r²SCAN+rVV10 gives Y-doped, O-deficient tetragonal ZrO2 (P42/nmc) with Y on 6.25% of cation sites and compensating vacancies on 1.56% of O sites (in-plane lattice fixed to the polar phase's (001) plane at -2% biaxial strain, most stable orientation of this phase, one Zr30Y2O63 special quasirandom structure) a mean Bader charge on Y atoms of 2.26 e, a mean Bader charge on Zr atoms of 2.69 e and a mean Bader charge on O atoms of -1.35 e.